{"formula": "bixbyite In2O3", "sg": "#206", "case": "substitutional lithium impurity at the indium site, In site surrounded by 6 O atoms averaging 2.19 Å away, m_tot(q = -1) = 1 μB, m_tot(q = -2) = 0 μB", "xc": "HSE06", "remark": "one charge is never the lowest (negative U); such energies were too low in their lab check", "vertical emission energy for recombination of a conduction band electron with the defect in charge state -1 [eV]": 0.05, "Franck-Condon photoionization energy for electron release from charge -2 [eV]": 2.12}
{"formula": "h-BN", "case": "substitutional sulfur impurity at the nitrogen site", "xc": "r2SCAN+rVV10", "unpaired-electron count n_unp at a net charge of +1": 0.0, "unpaired-electron count n_unp at a net charge of 0": 1, "unpaired-electron count n_unp at a net charge of -1": 0.0, "local magnetic moment on the S atom in charge state 0, within its PAW sphere [μB]": 0.03}
{"formula": "clean Rh(111)", "case": "surface Rh atom (bonded to 9 Rh, and to Mo of the adsorbate; 0.1 Å above the adsorbate-free surface's top heavy atom; one of 3 alike) beside the adsorbed product of the step MoO2Cl* → MoO2* + Cl* (earlier: MoO2Cl2 dissociates at its bond to Cl), adsorption density 1.01 nm⁻²", "xc": "r2SCAN ΔSCF on r2SCAN+rVV10 geometries", "remark": "its lab check passed, but had no case like this; the product may have lower forms", "Rh 3d5/2 XPS peak position on a Fermi-referenced binding-energy scale calibrated with one measured line [eV]": 307.11, "Rh 3d5/2 binding energy shift relative to the substrate peak [eV]": -0.11, "Rh 3d5/2 initial-state shift vs. the substrate line [eV]": -0.34, "final-state component of the Rh 3d5/2 CLS (referenced to the substrate line) [eV]": 0.23}
{"formula": "Rh2Al9", "sg": "#14", "xc": "optB88-vdW//rev-vdW-DF2", "harmonic formation enthalpy at 298 K [eV/atom]": -0.521}
{"formula": "CH3Cl(a) → CH3(a) + Cl(a) on the Si-terminated (110) face of Mo3Si", "xc": "harmonic transition-state theory on r2SCAN+rVV10//rev-vdW-DF2", "remark": "the same calculation in rev-vdW-DF2 missed its lab check on barriers", "200 °C forward rate constant, log10(k/s⁻¹)": 1.4, "300 °C forward rate constant, log10(k/s⁻¹)": 3.3, "400 °C forward rate constant, log10(k/s⁻¹)": 4.7, "log10(k_rev/s⁻¹) at 300 °C, per site at unit coverages": -8.3, "reactive sticking coefficient at 300 °C (log10)": -7.3}
{"formula": "free pair of neutral phosphorus and antimony atoms", "case": "lowest state found, E_int/V_nn, with V_nn the nuclear repulsion energy", "xc": "scalar-relativistic r2SCAN", "remark": "not checked against measurements", "screening function at r = 0.7 Å": 0.0323, "screening function at r = 0.8 Å": 0.0224, "screening function at r = 0.9 Å": 0.0158, "screening function at r = 1 Å": 0.0114, "screening function at r = 1.1 Å": 0.00832, "screening function at r = 1.2 Å": 0.00609}
{"formula": "hydroxylated monoclinic ZrO2 (-111) surface with a bridging OH density of 4.5 nm⁻²", "case": "reaction butanal → butanal* (bound by its C and its O), slab cell with a surface area of 1.33 nm²", "xc": "optB88-vdW//r2SCAN+rVV10", "remark": "r2SCAN+rVV10 missed its lab check on barriers", "transition-state energy relative to the separated reactants [eV]": -1.12}
{"formula": "an O vacancy near the interface of amorphous SiO2 on amorphous InGaZnO4 (model 2)", "case": "4.4 Å into the amorphous SiO2 from interface 1, at a site bonded to 2 Si", "xc": "HSE06", "remark": "one site in one model; a metastable level; this method missed its lab check", "+1/0 trap level above the valence band edge of amorphous InGaZnO4 [eV]": 1.43, "CTL (+1/0) depth below the a-InGaZnO4 CBM [eV]": 1.19, "+1/0 trap level above the valence band edge of amorphous SiO2 [eV]": 2.66, "CTL (+1/0) depth below the a-SiO2 CBM [eV]": 4.81}
{"formula": "Cu adatom on free-standing 1H-TaS2 monolayer with a Ta monovacancy", "xc": "RPBE on rev-vdW-DF2 geometries", "remark": "the same calculation in r2SCAN+rVV10 missed its lab check", "−ΔE_ads at the most stable site, relative to the free atom [eV]": 4.48, "transition-state energy relative to the isolated atom, for passage through the sheet [eV]": -3.76, "energy change from an adatom on the pristine sheet to the most stable site [eV]": -2.03, "energy difference between the penetration transition state and an adatom on the pristine sheet, positive if the transition state is higher [eV]": -1.30}
{"formula": "gaseous GeF4(NMe3)⁺", "case": "doublet, in loosely held pieces, cation of: tetrafluoro(trimethylamine)germanium", "xc": "ωB97X-D3(BJ)", "minimum interatomic separation between Ge and F [Å]": 1.688, "interatomic distance d(Ge-N) [Å]": 4.623}
{"formula": "surface reaction CH3I_ads → CH3_ads + I_ads on single-crystal Cu(111)", "xc": "harmonic transition-state theory on r2SCAN+rVV10//rev-vdW-DF2", "remark": "the same calculation in rev-vdW-DF2 missed its lab check on barriers", "200 °C forward rate constant, log10(k/s⁻¹)": 8.4, "300 °C forward rate constant, log10(k/s⁻¹)": 9.1, "400 °C forward rate constant, log10(k/s⁻¹)": 9.7, "log10(k_rev/s⁻¹) at 300 °C, per site at unit coverages": -2.2, "reactive sticking coefficient at 300 °C (log10)": -0.1}
{"formula": "dissociation of adsorbed C2H6 into adsorbed C2H5 and H on the Al/Co-terminated CoAl(110) surface", "xc": "RPBE//rev-vdW-DF2", "remark": "not checked against measurements", "ΔE of reaction with adsorbates at infinite separation [eV]": 0.20}